Computed values

PdSn3Sr in I4mm, No. 107 / r2SCAN / absorption of a small sphere in water (400 to 700 nm): 13 μm²/μm³ / absorption of a small sphere in water (700 to 1350 nm): 5.7 μm²/μm³
NaLiCuH3 in P21/m / r2SCAN / energy of formation: -0.20 eV per atom
AlLiO10Si4 in P2/c, No. 13 / r2SCAN / shear modulus: 44.3 GPa / Young's modulus: 104 GPa / Poisson ratio: 0.17 / density: 2.38 g/cm³ / hydrostatic bulk modulus: 47.3 GPa / universal anisotropy index: 1.4 [experiment: density = 2.42 g/cm³ (petalite, specific gravity)]
Al3AuRh2 in P4/mmm, No. 123 / r2SCAN / absorption of a small sphere in water (400 to 700 nm): 23 μm²/μm³ / absorption of a small sphere in water (700 to 1350 nm): 4.7 μm²/μm³